Calculated properties

HSE06 predicts that AsBIn2N2 in No. 156 has a D(E) averaged from about 0.4 eV below to about 0.4 eV above EF of 0.100 states/eV per atom.

TPSS predicts that fluorite-type platinum dialuminide (remark: doubtful) has a D(E) averaged from about 0.4 eV below to about 0.4 eV above EF of 0.338 states/eV per atom.